Simulation summary

When Tc6CoGe in Pmm2 is calculated with r²SCAN, the highest magnetic moment on any atom is 1.18 μ_B, the saturation magnetization is 0.00 T, the magnitude of the spin polarisation of the Fermi-level density of states is 0.0 % and the FM stabilisation energy against the most favourable competing order is -27 meV per magnetic atom. We ran r²SCAN on TiNbS4 in Pmma (remark: the magnetic order is undecided) and found that its highest magnetic moment on any atom is 0.35 μ_B, its saturation magnetization is 0.10 T, its magnitude of the spin polarisation of the Fermi-level density of states is 99 % and its FM stabilisation energy against the most favourable competing order is 0.0 meV per magnetic atom. When Sr2CrWO6 in Fm-3m is calculated with r²SCAN, the highest magnetic moment on any atom is 2.15 μ_B, the saturation magnetization is 0.19 T, the magnitude of the spin polarisation of the Fermi-level density of states is 100 % and the FM stabilisation energy against the most favourable competing order is 234 meV per magnetic atom. We ran r2SCAN+rVV10 on Sr2YCu3O6 in P4/mmm and found that its highest magnetic moment on any atom is 0.22 μ_B, its saturation magnetization is 0.00 T, its magnitude of the spin polarisation of the Fermi-level density of states is 0.0 % and its FM stabilisation energy against the most favourable competing order is -8.1 meV per magnetic atom.